* C15 CaAl₂ in Fd3̄m: PBE+D3 bulk elastic modulus 61 GPa [expt.: bulk modulus = 47 GPa]
* calcium titanosilicate (CaTiSiO₅) in C2/c: BEEF-vdW enthalpy of formation -3.07 eV per atom [expt.: CaTiSiO5 (sphene): formation enthalpy = -2603 kJ/mol (298.15 K)]
* Heusler alloy Ru₂TiGe: HSEsol calculated VBM–CBM gap 0.59 eV
* B4C in Cm: r2SCAN+rVV10 average volume per atom 7.2 Å³ per atom